First-principles data

At the PBEsol+D3(BJ) level, ordered SnS1.25Se0.75 (space group P3m1) shows a hole eff. mass (directional harmonic avg.) of 0.509 m_e.
At the PW91 level, InGa2N3 (space group Cm) ([010] axis strained uniaxially by -1%) (remark: doubtful) shows a hole eff. mass (directional harmonic avg.) of 0.186 m_e.
At the r2SCAN+D3(BJ) level, ordered InSe0.25S0.75 (space group P1) (-0.75% (001) biaxial strain) shows a hole eff. mass (directional harmonic avg.) of 0.371 m_e, a strain energy E_s of 0.596 meV per atom and a mean in-plane stress σ_∥ (positive = tensile) of -0.466 GPa.
At the DFT (PBE) level, 4H-silicon carbide (space group P63mc) (-1.2% (0001) biaxial strain) shows a hole eff. mass (directional harmonic avg.) of 0.724 m_e. As measured, unstrained SiC (4H, P63mc) has a hole mass of 1 m_e (300 K).